Computed values

vacuum-separated ZrO2 (101) slab containing 12 cation planes and constructed from the non-centrosymmetric orthorhombic structure (space group Pca2_1), P along c, 1 F⁻ adsorbed on the P+ surface and 1 F substituting for O on the P− surface per 37 Å² | r2SCAN on r2SCAN+rVV10 geometries (remark: not checked against measurements) | surface energy σ (mean of both faces, relative to the crystal and free HF and H2O at 0 K) 0.99 J/m2 | relative energy (references: monoclinic P21/c bulk, free HF and free H2O, 0 K) 240.9 meV per cation | E(parent bulk) − E(monoclinic P21/c bulk) 50.0 meV per cation | vacuum level (VL) offset of the +P face with respect to the −P face -0.53 eV
vacuum-separated Hf0.5Zr0.5O2 (111) slab containing 5 cation planes and constructed from the non-centrosymmetric orthorhombic structure (space group Pca2_1), polar axis c, Hf and Zr in alternate planes, with 1 × (O replaced by N on the positive face and O replaced by F on the negative face) per 45 Å² cell | one-shot HSE06 on r2SCAN+rVV10 orbitals and geometries (remark: not checked against measurements) | surface energy σ (mean of both faces, relative to the crystal and free HF and NH3 and H2O at 0 K) 1.30 J/m2 | energy relative to the bulk monoclinic (P21/c) phase and free HF and NH3 and H2O at 0 K 434.8 meV per cation | E(parent bulk) − E(monoclinic P21/c bulk) 66.1 meV per cation | energy change from the bare film (per pair of charges put on the faces, taking up HF and NH3 and giving off H2O, negative if favorable) 0.034 eV | IP − IP_bare (each from the bulk valence band edge and averaged over both faces) -0.28 eV
a free-standing (010) film of 4 cation layers cut from non-polar orthorhombic (Pbcn) HfO2, indexed on a 4.9 × 5.7 × 5.2 Å cell, bare | r2SCAN+rVV10 (remark: not checked against measurements) | surface energy σ (mean of both faces) 1.74 J/m2 | energy with respect to the bulk monoclinic (P21/c) phase 812.4 meV per cation | E(parent bulk) − E(monoclinic P21/c bulk) 120.4 meV per cation | abs. face-to-face vacuum-level offset 0.00 eV